Simulation summary

formula & functional & remark & result \\
\hline
Ga$_2$AsP(001)–RhSn$_2$ interface & r2SCAN with HSE06 band edges & this method failed its lab check & electron barrier 1.23 eV; hole barrier 0.57 eV \\
amorphous BeO in contact with SiGe & r2SCAN with hybrid band edges & a learned potential made the glass; this method failed its lab check & electron barrier 3.646 eV; hole barrier 3.808 eV \\
Ag(001) coating on Ga$_2$O$_3$(100) (β-gallia structure) & r2SCAN+rVV10 with HSE06 band edges & - & electron barrier 0.52 eV \\
4H-SiC(0001)–ScSb interface & r2SCAN with HSE06 band edges & this method failed its lab check & electron barrier 1.24 eV; hole barrier 1.90 eV \\
AlGaN$_2$(10-10)–ScGa interface & r2SCAN with HSE06 band edges & this method failed its lab check & electron barrier 1.59 eV; hole barrier 2.59 eV \\
Ga$_2$AsP(001)–TiB$_2$ interface & r2SCAN with HSE06 band edges & this method failed a lab check: a barrier's change between two contacts on one III–V crystal; this method failed a lab check: a barrier's change between two nitrides or other such compounds on Si or Ge & electron barrier 0.91 eV; hole barrier 0.90 eV \\
Si(100)–Sc$_5$Si$_3$ interface & r2SCAN with HSE06 band edges & this method failed its lab check & electron barrier 0.17 eV; hole barrier 0.95 eV \\
P6/mmm LaGa2(10-11) on Pmc21 ScAlN2(110) [wurtzite (10-10)] & r2SCAN+rVV10 with HSE06 band edges & this method failed a lab check: a barrier's change between two metals on one substrate & electron barrier 1.70 eV; hole barrier 2.51 eV \\